crystal & symmetry & system & experimental value & theory & remark & result \\
\hline
Sr4Zr3O10 & I4/mmm & - & - & r2SCAN & - & optical absorption threshold at 10 per micron 4.797 eV; reflectance (589 nm) 12.05 %; refractive index at a wavelength of 589 nm 2.063; absorption index k at 589 nm 0.000; refractive index at a wavelength of 193 nm 2.445; absorption index k at 193 nm 1.073 \\
Ba$_{2}$RuCdN & P4/mmm & - & - & GAM & - & bulk elastic modulus 45 GPa \\
CaZrN2 & R-3m & on the lattice of SrZrN2 & - & r2SCAN & - & mean nearest-neighbor separation 2.381 Å; mean distance between the calcium site and the 6 closest atoms 2.605 Å \\
Mn$_{3}$WO$_{6}$ & R$\bar{3}$ & - & - & TASK & not the ground state & optical absorption threshold at 10 per micron 1.946 eV; reflectance (589 nm) 23.75 %; refractive index at a wavelength of 589 nm 2.670; absorption index k at 589 nm 0.733; refractive index at a wavelength of 193 nm 1.653; absorption index k at 193 nm 0.927 \\
La$_{3}$TiSb$_{5}$ & P6$_{3}$/mcm & -1% uniaxial deformation along [11$\bar{2}$0] & - & PET-OMAD-S (machine-learned potential) & - & strain energy per atom 0.448 meV atom⁻¹; tension-positive uniaxial stress -0.554 GPa \\
Sr$_{4}$PbO$_{5}$ & I4/mmm & - & - & TPSSh & - & calculated minimum direct energy gap 1.383 eV \\
Sn$_{5}$CdTe$_{6}$ & C2/m & +1% uniaxial deformation along [010] & - & r2SCAN & - & lattice parameter along the a axis 7.720 Å; b lattice parameter 13.54 Å; lattice parameter c 7.726 Å; ρ 6.425 g/cm³; mean nearest-neighbor separation 3.125 Å; shortest Te nearest-neighbour distance 3.088 Å \\
NbPt$_{4}$Se$_{8}$Te$_{2}$ & P3m1 & (0001)-plane biaxial strain: +2.4% & - & r2SCAN+D3(BJ) & - & calculated bandgap 0.00 eV \\
LaAlF$_{6}$ & Fm$\bar{3}$m & +1% uniaxial deformation along [110] & - & HSE06+BSE & doubtful & E$_{b}$^exc of the direct-exciton ground state 2.869 eV; lowest optically allowed excitonic transition energy 6.557 eV; index of refraction n at a wavelength of 589 nm accounting for electron-hole attraction 1.417 \\
fcc Ar & Fm-3m & - & band gap = 14.2 eV (fcc) & rVV10 & - & calculated minimum direct energy gap 8.317 eV \\
Ti6Co5Ir & Immm & +1% uniaxial strain along [010] & - & PBEsol+DMFT & - & calculated bandgap 0.00 eV \\
PbTe$_{2}$ & Pa$\bar{3}$ & - & - & SG4 & - & Voigt–Reuss–Hill shear modulus 3.09 GPa; Young's modulus E in the Hill approximation 8.99 GPa; C$_{11}$ 40.57 GPa; C$_{12}$ 29.38 GPa; C$_{44}$ 2.03 GPa; Voigt-Reuss-Hill Poisson ratio ν$_{VRH}$ 0.455 \\